In experiments on LiGaSe2 (Pna21), the density is 4.24 g/cm³ (single crystal, calculated from X-ray cell). Within r²SCAN+rVV10, LiGaSe2 (I-42d) is found to have a calculated density of 4.24 g/cm3, a signed distance to the hull of all other phases (positive above) of -75 meV/atom and a cohesive energy of the solid of 3.56 eV/atom.
NiMo2P (C2/m, #12) was studied in DFT (r2SCAN), where its total magnetic moment per atom equals 0.00 μB per atom.
The Li interstitial in PZT 40/60 (Pmm2, #25) was studied in r²SCAN, against HSE06's band edges, where its donor level below the CBM equals 0.32 eV and its distance of the deepest charge transition level from the closer band edge equals 0.32 eV.
Na on Y's site in Y2WO6 (P2/c) was studied in r²SCAN, against HSE06's band edges, where its donor level below the CBM equals 3.62 eV, its acceptor level position above E_v equals 1.39 eV and its distance of the deepest charge transition level from the closer band edge equals 1.54 eV.